Calculated properties

Compound; Space group; Theory; Remark; Energy relative to the composition-weighted average of CaO and CaTe in their Fm-3m forms [meV atom⁻¹]
Ca2TeO; P4/mmm; DFT-PBEsol; doubtful: the cell and its end members may not have kept one structure; 685.6
Ca4TeO3; Pm-3m; DFT-PBEsol; doubtful: the cell and its end members may not have kept one structure; 683.6